Within DFT-LDA, Ti2Ni (I4/mmm, No. 139) (-1.2% isotropic strain within the (001) plane) is found to have a density of states within about 0.2 eV of the Fermi level of 0.774 states/eV per atom, a mean Fermi velocity of 3.316 10⁵ m/s, an energy relative to the unstrained cell of 2.256 meV/atom and a mean in-plane stress, positive in tension of -2.235 GPa.
Hf2Ti2P (P-3m1, No. 164) was studied in GGA-PBEsol (remark: doubtful: the average over energy may be far from the value at the Fermi level itself, and can even change the other way), where its density of states within about 0.2 eV of the Fermi level equals 1.009 states/eV per atom.